## HfF4(100) with an extra HfF4 formula unit, ligand transfer F* + Si(CH3)4 → CH3* + SiF(CH3)3, which hands CH3 to the added Hf atom (originally bonded to 6 F), 1.52 nm² cell
rev-vdW-DF2//r2SCAN+rVV10 results
remark: r2SCAN+rVV10 missed its lab check on barriers
activation barrier (from the adsorbed state): 1.46 eV
transition-state energy (relative to the separated reactants): 1.15 eV
reverse barrier (from the adsorbed products): 1.22 eV
overall barrier (largest rise from any state to a later one, desorption included): 1.46 eV

## gas-phase reaction SnCl3(NHtBu) → SnCl3 + NHtBu
ωB97M-V//PBE0-D3(BJ) results
remark: not checked against measurements
bond dissociation enthalpy at 298 K: 281.9 kJ/mol
Gibbs energy of reaction at 298 K and 1 bar: 225 kJ/mol
Gibbs energy of reaction at 500 K and 1 bar: 184 kJ/mol
Gibbs energy of reaction at 700 K and 1 bar: 143 kJ/mol